Relaxed structures from a DFT study of the aqueous equilibrium [Ti(H2O)6]³⁺ + C6H4O2²⁻ ⇌ [Ti(C6H4O2)(H2O)4]⁺ + 2 H2O; ligand, in any protonation state: catecholate

They can include metastable forms and fragments. Learned potentials proposed many of the starting structures.

A dissolved species (6 C, 12 H, 6 O and 1 Ti atoms, charge +1, doublet), relaxed in B3LYP-D4 in a continuum of water:
25
pbc="F F F"
Ti 0.302 -1.338 0.346
O -1.244 -0.192 -0.027
C -0.983 1.09 -0.336
C -1.931 2.07 -0.639
C -1.496 3.371 -0.942
C -0.132 3.685 -0.942
C 0.828 2.704 -0.637
C 0.403 1.408 -0.335
O 1.197 0.37 -0.026
H -2.994 1.815 -0.637
H -2.233 4.143 -1.181
H 0.195 4.701 -1.18
H 1.896 2.94 -0.634
O 0.247 -1.186 2.464
O -0.941 -3.047 0.688
O 2.17 -2.314 0.734
O 0.521 -2.153 -1.593
H -0.596 -1 2.908
H 0.924 -0.663 2.925
H -1.517 -3.121 1.466
H -1.39 -3.508 -0.04
H 2.688 -2.128 1.534
H 2.806 -2.494 0.023
H 1.391 -2.367 -1.969
H -0.112 -2.786 -1.969

A dissolved species (6 C, 14 H, 7 O and 1 Ti atoms, charge +1, doublet), relaxed in B3LYP-D4 in a continuum of water:
28
pbc="F F F"
Ti 0.84 -0.183 -1.269
O -0.577 0.139 -0.126
C -1.156 0.32 1.072
C -2.549 0.21 1.205
C -3.172 0.394 2.442
C -2.398 0.692 3.569
C -1.01 0.805 3.451
C -0.373 0.624 2.216
O 0.979 0.747 2.167
H -3.131 -0.025 0.311
H -4.258 0.303 2.523
H -2.871 0.838 4.543
H -0.391 1.039 4.321
O -0.396 -1.087 -2.844
O 2.426 -0.69 -2.772
O 0.712 1.695 -2.299
O 1.188 -2.156 -0.467
O 2.295 0.461 -0.134
H -0.436 -0.673 -3.722
H -0.356 -2.044 -3.001
H 3.322 -0.813 -2.417
H 2.266 -1.445 -3.362
H 1.379 2.377 -2.119
H 0.546 1.718 -3.256
H 1.987 -2.289 0.069
H 1.116 -2.934 -1.044
H 1.38 0.625 1.257
H 2.636 1.351 -0.314

A dissolved species (6 C, 14 H, 7 O and 1 Ti atoms, charge +1, doublet), relaxed in B3LYP-D4 in a continuum of water:
28
pbc="F F F"
Ti -0.975 0.612 -0.256
O 0.808 0.795 0.642
C 1.621 -0.27 0.644
C 2.897 -0.331 1.211
C 3.626 -1.529 1.125
C 3.084 -2.649 0.482
C 1.802 -2.593 -0.091
C 1.072 -1.403 -0.009
O -0.156 -1.198 -0.501
H 3.312 0.548 1.711
H 4.625 -1.584 1.566
H 3.661 -3.576 0.421
H 1.37 -3.461 -0.596
O -2.263 -0.55 -1.693
O -0.954 2.562 0.884
O -2.122 -0.135 1.381
O -2.826 1.78 -0.793
O -0.161 1.581 -1.978
H -1.738 -1.333 -1.931
H -2.526 -0.133 -2.53
H -1.641 2.707 1.555
H -0.113 2.513 1.371
H -2.761 -0.849 1.224
H -2.543 0.481 2.003
H -3.678 1.319 -0.727
H -2.965 2.658 -0.404
H -0.644 1.554 -2.82
H 0.187 2.483 -1.89

A dissolved species (6 C, 12 H, 6 O and 1 Ti atoms, charge +1, doublet), relaxed in B3LYP-D4 in a continuum of water:
25
pbc="F F F"
Ti 1.081 -1.186 0.706
O 0.597 0.372 -0.901
C -0.658 0.928 -0.759
C -1.198 1.909 -1.578
C -2.494 2.372 -1.303
C -3.213 1.844 -0.224
C -2.655 0.853 0.595
C -1.361 0.381 0.334
O -0.737 -0.561 1.052
H -0.616 2.304 -2.415
H -2.937 3.143 -1.937
H -4.222 2.207 -0.014
H -3.212 0.438 1.439
O 2.9 -1.227 -0.428
O 0.311 -2.692 -0.625
O 1.542 -2.482 1.976
O 1.932 0.408 1.852
H 1.121 0.75 -1.625
H 2.928 -1.677 -1.289
H 3.431 -0.419 -0.528
H 0.908 -3.122 -1.259
H -0.256 -3.395 -0.267
H 2.151 -2.288 2.705
H 1.815 0.431 2.816
H 2.839 0.708 1.678

A dissolved species with 12 outer waters (6 C, 36 H, 18 O and 1 Ti atoms, charge +1, doublet), relaxed in B3LYP-D4 in a continuum of water:
61
pbc="F F F"
Ti 0.084 0.277 -0.402
O -1.396 1.392 -1.048
C -1.084 2.577 -1.619
C -2.01 3.487 -2.132
C -1.551 4.692 -2.69
C -0.183 4.978 -2.734
C 0.753 4.064 -2.223
C 0.304 2.864 -1.665
O 1.099 1.902 -1.155
H -3.076 3.254 -2.093
H -2.273 5.408 -3.092
H 0.166 5.917 -3.171
H 1.825 4.275 -2.256
O -0.005 0.96 1.558
O -1.057 -1.394 0.18
O 1.903 -0.617 0.095
O 0.32 -0.757 -2.253
H -0.572 0.51 2.246
H 0.799 1.315 2.018
H -1.967 -1.326 0.609
H -1.012 -2.184 -0.402
H 2.204 -0.763 1.028
H 2.281 -1.348 -0.466
H 1.159 -0.5 -2.712
H 0.282 -1.733 -2.181
O 2.48 0.616 -3.132
H 2.136 1.197 -2.408
H 3.333 0.289 -2.808
O -3.887 1.238 0.004
H -2.997 1.303 -0.431
H -4.519 1.139 -0.724
O 2.804 -2.618 -1.455
H 1.962 -3.082 -1.623
H 3.355 -3.261 -0.983
O 2.3 1.806 2.667
H 2.318 2.483 3.36
H 2.711 2.213 1.854
O -0.024 -3.414 -1.443
H -0.475 -4.053 -2.015
H 0.269 -3.923 -0.638
O 2.594 -0.89 2.689
H 2.594 0.083 2.861
H 3.486 -1.206 2.896
O -1.506 -0.343 3.365
H -0.952 -1.148 3.378
H -2.256 -0.587 2.773
O -3.321 -1 1.403
H -4.031 -1.684 1.423
H -3.673 -0.211 0.914
O 3.168 2.778 0.325
H 2.434 2.453 -0.263
H 3.97 2.352 -0.012
O 0.285 -2.475 2.473
H -0.117 -2.054 1.684
H 1.108 -1.963 2.628
O 0.797 -4.635 0.826
H 0.698 -3.918 1.499
H 1.747 -4.826 0.796
O -5.293 -2.916 1.477
H -5.356 -3.346 2.345
H -5.132 -3.644 0.857

A dissolved species with 12 outer waters (6 C, 36 H, 18 O and 1 Ti atoms, charge +1, doublet), relaxed in B3LYP-D4 in a continuum of water:
61
pbc="F F F"
Ti -0.08 -0.061 0.145
O -1.599 0.91 -0.837
C -1.29 2.153 -1.258
C -2.173 3.028 -1.896
C -1.721 4.301 -2.28
C -0.401 4.693 -2.032
C 0.493 3.816 -1.397
C 0.047 2.551 -1.015
O 0.817 1.61 -0.414
H -3.202 2.712 -2.086
H -2.411 4.988 -2.776
H -0.059 5.686 -2.334
H 1.528 4.107 -1.2
O -0.622 0.606 2.075
O -1.345 -1.685 0.63
O 1.616 -0.814 1.03
O 0.443 -1.182 -1.587
H -1.593 0.746 2.27
H -0.104 1.343 2.512
H -0.91 -2.498 0.99
H -2.096 -1.97 0.044
H 1.625 -1.068 1.976
H 2.548 -0.836 0.638
H 0.738 -2.109 -1.379
H -0.313 -1.25 -2.213
O 0.147 -3.636 1.764
H -0.248 -4.424 2.166
H 0.39 -3.036 2.507
O 3.957 -0.777 -0.088
H 3.742 -0.152 -0.822
H 4.045 -1.667 -0.509
O 0.666 -1.531 3.473
H 0.053 -0.802 3.241
H 0.916 -1.399 4.4
O 1.251 -3.634 -0.787
H 0.868 -4.391 -1.257
H 0.919 -3.701 0.139
O 0.828 2.537 3.188
H 1.168 2.286 4.06
H 1.619 2.553 2.59
O -4.096 0.35 0.018
H -3.212 0.614 -0.348
H -4.143 -0.601 -0.193
O -3.399 -2.272 -0.989
H -3.639 -3.194 -1.165
H -3.015 -1.917 -1.827
O -3.228 0.913 2.531
H -3.553 0.267 3.177
H -3.638 0.649 1.665
O 2.768 2.509 1.274
H 2.109 2.184 0.612
H 3.392 1.775 1.377
O -1.982 -0.877 -2.849
H -1.972 -0.101 -2.234
H -2.199 -0.532 -3.727
O 3.96 -3.3 -1.18
H 3.013 -3.512 -1.004
H 4.467 -3.948 -0.668
O 3.077 1.075 -1.938
H 2.788 0.65 -2.759
H 2.244 1.263 -1.445

A dissolved species with 12 outer waters (6 C, 38 H, 19 O and 1 Ti atoms, charge +1, doublet), relaxed in B3LYP-D4 in a continuum of water:
64
pbc="F F F"
Ti -0.396 -0.016 0.251
O -1.516 0.154 1.736
C -1.766 -0.408 2.936
C -3.087 -0.695 3.315
C -3.375 -1.287 4.547
C -2.331 -1.601 5.423
C -1.011 -1.316 5.062
C -0.709 -0.717 3.832
O 0.598 -0.455 3.555
H -3.886 -0.437 2.615
H -4.411 -1.501 4.819
H -2.539 -2.066 6.39
H -0.183 -1.55 5.737
O -1.898 -0.557 -1.297
O 1.084 -0.621 -1.59
O -0.539 1.932 -0.519
O -0.124 -2.065 0.66
O 1.289 0.434 1.19
H -2.179 0.211 -1.85
H -1.555 -1.247 -1.92
H 1.889 -0.965 -1.13
H 0.662 -1.384 -2.045
H 0.251 2.49 -0.761
H -1.207 2.058 -1.238
H 0.595 -2.415 1.245
H -0.629 -2.82 0.272
H 0.771 -0.046 2.649
H 1.556 1.375 1.251
O -0.375 2.563 -4.341
H 0.444 2.086 -4.052
H -0.444 2.431 -5.299
O -3.728 -2.259 -0.019
H -3.743 -2.067 0.932
H -3.189 -1.538 -0.411
O -1.655 -3.948 -0.541
H -2.514 -3.504 -0.322
H -1.727 -4.868 -0.243
O 1.829 1.4 -3.236
H 1.586 0.611 -2.687
H 2.611 1.145 -3.748
O -0.011 4.973 -3.017
H 0.449 5.63 -3.561
H -0.174 4.208 -3.617
O 1.545 3.404 -1.371
H 1.827 2.736 -2.039
H 1.06 4.087 -1.895
O 3.08 -1.214 0.214
H 2.509 -0.511 0.645
H 3.971 -0.815 0.107
O 1.926 -2.725 2.286
H 2.546 -2.279 1.667
H 1.652 -2.023 2.909
O -0.621 -2.536 -2.636
H -0.947 -3.239 -2.027
H -0.807 -2.838 -3.537
O -2.289 1.809 -2.579
H -3.092 2.344 -2.667
H -1.688 2.069 -3.323
O 5.606 -0.059 -0.155
H 6.177 -0.131 0.627
H 5.517 0.896 -0.3
O 2.159 3.14 1.301
H 2.043 3.333 0.343
H 3.113 3.202 1.457

A dissolved species with 12 outer waters (6 C, 38 H, 19 O and 1 Ti atoms, charge +1, doublet), relaxed in B3LYP-D4 in a continuum of water:
64
pbc="F F F"
Ti 0.186 1.003 -0.77
O -1.374 1.602 0.129
C -1.977 1.536 1.334
C -3.304 1.089 1.432
C -3.952 1.007 2.668
C -3.271 1.381 3.832
C -1.949 1.825 3.75
C -1.29 1.904 2.517
O 0.002 2.338 2.513
H -3.817 0.798 0.512
H -4.985 0.654 2.718
H -3.764 1.326 4.805
H -1.399 2.117 4.648
O -0.838 -0.275 -2.183
O 1.992 0.145 -1.721
O 0.236 2.516 -2.27
O 0.319 -0.668 0.544
O 1.458 2.084 0.345
H -1.21 0.211 -2.954
H -0.299 -1.033 -2.524
H 2.742 0.099 -1.082
H 1.838 -0.761 -2.1
H 1.132 2.651 -2.675
H -0.391 2.344 -3.013
H 1.078 -0.692 1.196
H 0.308 -1.582 0.147
H 0.486 2.245 1.632
H 1.584 2.994 0.037
O 1.023 -2.165 -2.642
H 1.249 -2.761 -3.394
H 0.848 -2.726 -1.849
O 1.656 -3.836 -4.735
H 2.526 -3.65 -5.124
H 1.038 -3.774 -5.481
O -1.798 1.659 -3.848
H -2.461 2.048 -3.22
H -2.126 1.811 -4.746
O 1.543 0.796 4.233
H 1.018 1.419 3.678
H 2.231 1.342 4.643
O 2.371 -0.863 2.235
H 3.023 -0.354 1.698
H 2.148 -0.293 3.013
O -3.221 2.594 -1.754
H -3.216 3.561 -1.679
H -2.57 2.284 -1.084
O 2.774 2.416 -3.17
H 2.696 1.495 -2.841
H 2.883 2.337 -4.13
O 0.416 -3.249 -0.244
H 1.071 -3.483 0.459
H -0.461 -3.582 0.068
O 3.663 0.648 0.382
H 4.5 1.133 0.349
H 2.929 1.332 0.44
O -1.664 -1.676 2.363
H -2.419 -1.071 2.447
H -1.033 -1.2 1.785
O 2.292 -3.568 1.728
H 2.347 -2.628 2.023
H 1.998 -4.062 2.508
O -2.03 -3.912 0.822
H -2.766 -3.778 0.205
H -2.021 -3.105 1.395
